| Compound | Space group | Method | Remark | Result |
|---|---|---|---|---|
| ZrNbN<sub>2</sub> | #164 | PET-OMat-S (machine-learned potential) | without LO-TO splitting | highest-frequency Γ mode without LO–TO splitting 445 cm^-1 |
| Sc<sub>4</sub>In<sub>2</sub>AlN<sub>7</sub> | #160 | PET-OMat-S (machine-learned potential) | - | bulk modulus 189 GPa |